| crystal | symmetry | theory | lowest optical phonon at the zone centre (negative if imaginary) [cm⁻¹] |
|---|---|---|---|
| LiTmSe2 | R-3m | SevenNet-l3i5 (machine-learned potential) | 101.9 |